amorphous In-Ga-Zn-O (In:Ga:Zn = 2:1:2), Ga atom (neighbours O at 1.84, 1.85, 1.86 and 1.98 Å; nearest metal In at 2.99 Å; 2.72 Å from the defect) at interstitial H (charge +1; as a hydroxyl; nearest metals In at 2.6 Å, In at 2.7 Å, Ga at 2.7 Å, In at 2.8 Å and In at 3.0 Å) by LAK ΔSCF on r²SCAN geometries (remark: not checked against measurements; a learned potential made the glass; without the cell's charged background, about 0.2 eV higher per unit of positive charge) → Ga 2p binding energy relative to the average for gallium in the defect-free film 0.38 eV
amorphous indium gallium oxide with an atomic In:Ga ratio of 1:5, Ga atom (neighbours O at 1.78, 1.84, 1.88 and 1.95 Å; nearest metal Ga at 2.76 Å; 2.45 Å from the defect) at an O vacancy (charge +2; the missing O was bonded to 1 In and 2 Ga; nearest metals Ga at 2.1 Å, Ga at 2.4 Å, In at 2.5 Å, Ga at 3.6 Å and Ga at 3.6 Å) by LAK ΔSCF on r²SCAN geometries (remark: not checked against measurements; a learned potential made the glass; includes a lasting rearrangement of the glass; without the cell's charged background, about 0.2 eV higher per unit of positive charge) → Ga 2p binding energy relative to the average for gallium in the defect-free film 0.60 eV
amorphous In-Ga-Zn-O (In:Ga:Zn = 3:2:1), Ga atom (neighbours O at 1.84, 1.92, 2.00 and 2.02 Å; H at 1.75 Å; nearest metal In at 3.04 Å; 1.75 Å from the defect) at an O vacancy holding one H (charge +1; as H on metal; the missing O was bonded to 2 In and 1 Ga; nearest metals Ga at 1.8 Å, In at 2.2 Å, In at 2.3 Å, In at 3.6 Å and Ga at 3.7 Å) by r²SCAN ΔSCF (remark: not checked against measurements; a learned potential made the glass; without the cell's charged background, about 0.2 eV higher per unit of positive charge) → Ga 2p binding energy relative to the average for gallium in the defect-free film -0.07 eV
amorphous gallium zinc oxide with an atomic Ga:Zn ratio of 1:1, Ga atom (with a share of the trapped electrons; neighbours O at 1.89, 1.93 and 1.98 Å; nearest metal Ga at 2.54 Å; 1.55 Å from the defect) at an O vacancy (charge 0; the missing O was bonded to 2 Ga and 1 Zn; nearest metals Ga at 1.5 Å, Ga at 1.7 Å, Zn at 2.5 Å, Ga at 3.5 Å and Ga at 3.8 Å) by r²SCAN ΔSCF (remark: not checked against measurements; a learned potential made the glass) → Ga 2p binding energy relative to the average for gallium in the defect-free film 0.04 eV
HfZrO4 [Pc], Al on Zr's site next to Ga on Hf's site, polar orthorhombic phase, Hf and Zr in alternate (001) planes, charge -2, atom: Ga with 5 O at 1.90 to 2.13 Å, part of the defect by PBEsol ΔSCF on r²SCAN geometries (remark: such values missed their lab check, which had only other elements) → ΔE$_{B}$(Ga 2p) relative to Ga_Hf (q = -1) -0.06 eV
amorphous indium gallium oxide with an atomic In:Ga ratio of 1:1, Ga atom (with a share of the trapped electrons; neighbours O at 1.85, 1.87 and 1.94 Å; nearest metal Ga at 2.45 Å; 1.4 Å from the defect) at an O vacancy (charge 0; the missing O was bonded to 3 Ga; nearest metals Ga at 1.4 Å, Ga at 1.9 Å, Ga at 2.3 Å, In at 3.4 Å and Ga at 3.7 Å) by r²SCAN ΔSCF (remark: not checked against measurements; a learned potential made the glass) → Ga 2p binding energy relative to the average for gallium in the defect-free film -0.79 eV
amorphous In-Ga-Zn-O (In:Ga:Zn = 2:3:1), Ga atom (neighbours O at 1.83, 1.86 and 1.89 Å; H at 1.62 Å; nearest metal Ga at 2.81 Å; 1.62 Å from the defect) at an O vacancy with one H 3.4 Å away (charge -1; as H on metal; the missing O was bonded to 2 In, 1 Ga and 1 Zn; the metals nearest to the vacant site are In at 1.5 Å, In at 1.8 Å, In at 2.6 Å, In at 2.8 Å and Ga at 3.4 Å) by HSE06 ΔSCF on r²SCAN geometries (remark: not checked against measurements; a learned potential made the glass; metals trap two of the electrons, and in HSE06 such forms are almost never as stable as charge +1; without the cell's charged background, about 0.2 eV higher per unit of positive charge) → Ga 2p binding energy relative to the average for gallium in the defect-free film -0.22 eV
SiO2 on the polar faces of GaN, Ga atom (bonded to 1 O at 1.79 Å and 2 N at 1.84 to 1.85 Å; bonded to the added O; 0.9 Å into the GaN from the interface at the Ga face (0001) of GaN) at a Ga dangling bond (backed by three N) with added O (charge +1; 0.3 Å into the GaN from the interface at the Ga face (0001) of GaN) in a stack by HSE06 ΔSCF (remark: atoms' shifts narrowly missed their lab check; one small model of the interface) → ΔE$_{B}$(Ga 2p) relative to the same atom in the defect-free system 1.77 eV
amorphous In-Ga-Zn-O (In:Ga:Zn = 1:2:1), Ga atom (with a share of the trapped electrons; neighbours O at 1.85, 1.85 and 1.95 Å; nearest metal In at 2.71 Å; 2.54 Å from the defect) at an O vacancy holding one H (charge -1; as H on metal; the missing O was bonded to 1 In and 2 Ga; nearest metals Ga at 1.9 Å, In at 2.0 Å, Ga at 2.5 Å, Zn at 2.7 Å and In at 3.1 Å) by r²SCAN ΔSCF (remark: not checked against measurements; a learned potential made the glass; metals trap two of the electrons, and in HSE06 such forms are almost never as stable as charge +1; includes a lasting rearrangement of the glass; without the cell's charged background, about 0.2 eV higher per unit of positive charge) → Ga 2p binding energy relative to the average for gallium in the defect-free film -0.68 eV
amorphous Ga-Zn oxide (Ga:Zn = 1:5), Ga atom (with a share of the trapped electrons; neighbours O at 1.91, 1.98 and 1.99 Å; nearest metal Zn at 2.44 Å; 1.62 Å from the defect) at an O vacancy holding one H (charge -1; as H on metal; the missing O was bonded to 1 Ga and 3 Zn; nearest metals Ga at 1.6 Å, Zn at 1.8 Å, Zn at 2.1 Å, Zn at 2.7 Å and Ga at 3.2 Å) by HSE06 ΔSCF on r²SCAN geometries (remark: not checked against measurements; a learned potential made the glass; metals trap two of the electrons, and in HSE06 such forms are almost never as stable as charge +1; without the cell's charged background, about 0.2 eV higher per unit of positive charge) → Ga 2p binding energy relative to the average for gallium in the defect-free film -0.42 eV
amorphous In-Ga-Zn-O (In:Ga:Zn = 2:1:1), Ga atom (with a share of the trapped electrons; neighbours O at 1.84, 1.87 and 1.90 Å; nearest metal In at 2.65 Å; 1.56 Å from the defect) at an O vacancy with one H 2.6 Å away (charge -1; as H on metal; the missing O was bonded to 1 In, 1 Ga and 2 Zn; the metals nearest to the vacant site are Ga at 1.6 Å, In at 1.7 Å, Zn at 2.2 Å, Zn at 2.3 Å and Zn at 3.6 Å) by LAK ΔSCF on r²SCAN geometries (remark: not checked against measurements; a learned potential made the glass; metals trap two of the electrons, and in HSE06 such forms are almost never as stable as charge +1; without the cell's charged background, about 0.2 eV higher per unit of positive charge) → Ga 2p binding energy relative to the average for gallium in the defect-free film -0.56 eV
Al$_{2}$O$_{3}$/GaN(0001) interface, Ga atom (bonded to 3 N at 1.86 to 1.87 Å; 3.2 Å from the defect's centre; 1.4 Å into the GaN from the interface at the Ga face (0001) of GaN) at an O vacancy with added 2 H (charge +4; 1.7 Å into the amorphous Al2O3 from the interface at the Ga face (0001) of GaN) in a stack by PBEsol ΔSCF on HSE06 geometries (remark: atoms' shifts narrowly missed their lab check; one small model of the interface; the glass has partly ordered; includes a wider rearrangement of the stack; the passivant doesn't stay bonded at the defect) → ΔE$_{B}$(Ga 2p) relative to the same atom in the defect-free system 1.87 eV, Ga 2p chemical shift due to initial-state effects, relative to the same atom in the defect-free system 2.16 eV, ΔE$_{B}$^final(Ga 2p), screening term only, vs. the same atom without the defect -0.29 eV
amorphous gallium zinc oxide with an atomic Ga:Zn ratio of 2:1, Ga atom (with a share of the trapped electrons; neighbours O at 1.91, 1.93 and 1.96 Å; nearest metal Zn at 2.37 Å; 2.37 Å from the defect) at an O vacancy holding one H (charge -1; as H on metal; the missing O was bonded to 2 Ga and 1 Zn; nearest metals Zn at 1.8 Å, Ga at 1.8 Å, Ga at 2.4 Å, Ga at 3.0 Å and Ga at 3.2 Å) by HSE06 ΔSCF on r²SCAN geometries (remark: not checked against measurements; a learned potential made the glass; it may ionize in a larger cell; metals trap two of the electrons; without the cell's charged background, about 0.2 eV higher per unit of positive charge) → Ga 2p binding energy relative to the average for gallium in the defect-free film -1.19 eV
amorphous gallium zinc oxide with an atomic Ga:Zn ratio of 5:1, Ga atom (with a share of the trapped electrons; neighbours O at 1.88, 1.95 and 1.97 Å; nearest metal Ga at 2.41 Å; 2.88 Å from the defect) at interstitial H (charge -1; as a hydroxyl; nearest metals Ga at 2.5 Å, Zn at 2.5 Å, Ga at 2.6 Å, Ga at 2.7 Å and Ga at 2.9 Å) by LAK ΔSCF on r²SCAN geometries (remark: not checked against measurements; a learned potential made the glass; metals trap two of the electrons; without the cell's charged background, about 0.2 eV higher per unit of positive charge) → Ga 2p binding energy relative to the average for gallium in the defect-free film -0.44 eV
zinc-blende GaAs [F-43m], Ga on As's site next to Mg on Ga's site, charge -1, atom: Ga with 3 Ga at 2.38 Å and 1 Mg at 2.93 Å, part of the defect by PBEsol ΔSCF on r²SCAN geometries (remark: such values missed their lab check, which had only other elements; one k-point can split like atoms by about 0.3 eV; less sure, as charge may have moved towards the hole) → Ga 2p core-level binding energy shift from the defect-free crystal -0.97 eV
amorphous indium gallium oxide with an atomic In:Ga ratio of 3:1, random atom, defect-free by LAK ΔSCF on r²SCAN geometries (remark: not checked against measurements; a learned potential made the glass) → average Ga 2p binding energy shift of 16 sites with respect to the Ga average in the defect-free film -0.06 eV, Ga 2p core-level shift (CLS) from the mean Ga 2p BE of the defect-free film, minimum across 16 sites -0.39 eV, maximum ΔE$_{B}$(Ga 2p) over 16 sites, referenced to the mean for Ga in the defect-free film 0.29 eV, Ga 2p XPS BE shift variability between sites (1 SD, n = 16) 0.23 eV, average Ga 2p binding energy shift of the 9 Ga atoms coordinated by 4 O, with respect to the Ga average in the defect-free film -0.05 eV, average Ga 2p binding energy shift of the 6 Ga atoms coordinated by 5 O, with respect to the Ga average in the defect-free film -0.06 eV